First-principles data

InGaZnO4 in the amorphous state, O atom (bonded to 3 In and 1 Zn at 2.02 to 2.27 Å), defect-free, quenched sample 2
functional: r2SCAN with semicore states
remark: such values missed their lab check; a learned potential made the glass
C_Q(¹⁷O): 0.63 MHz